Computed values

TaW2MoS8 (Pmm2, #25), -1% uniaxial strain along [100]
functional: r2SCAN+rVV10
mean atomic volume: 18.3 Å³ per atom